{"compound": "amorphous SiO2 surface with an OH density of 4.1 nm⁻²", "system": "reaction O-H* + Ru(EtCp)(NC4H4) → O-Ru(EtCp)* + pyrrole (Ru(EtCp)(NC4H4) = (ethylcyclopentadienyl)(pyrrolyl)ruthenium) at a full inhibitor layer of acetic acid (bound by AcOH + OH* → C2H3O2* + H2O; 3.4 per nm²), at a gas pressure of 10 Pa, in a 1.45 nm² simulation cell", "method": "transition-state theory on optB88-vdW//r2SCAN+rVV10", "remark": "not checked against measurements; from a constrained structure, not a true saddle; one patch of a glass that a learned potential made; the slab has a lower form; with estimated vibrations", "Arrhenius activation energy at 250 °C, relative to the adsorbed state [eV]": 2.24, "log10[k(250 °C)/s⁻¹] for the adsorbed precursor state reacting": -9.8, "log10 of the reverse rate constant in s⁻¹ at 250 °C": 1.3, "base-10 logarithm of the reactive sticking coefficient, 250 °C": -19.4}